{"formula": "InGaS₃", "sg": "#36", "xc": "r²SCAN+rVV10", "average in-plane me* [m_e]": 0.25}
{"formula": "wurtzite GaAs", "sg": "#186", "xc": "HSE06, of the electrons alone, at long wavelengths", "optical birefringence": 0.054, "real part of the refractive index": 3.240, "lab value": "GaAs (F-43m): refractive index = 3.43 (single crystal, infrared)"}
{"formula": "Cs2KCoF6", "sg": "Fm-3m", "case": "no spin", "xc": "r²SCAN+U", "calculated density [g/cm3]": 4.54}
{"formula": "BeGeO₃", "sg": "#9", "xc": "r²SCAN", "calculated energy gap [eV]": 4.43}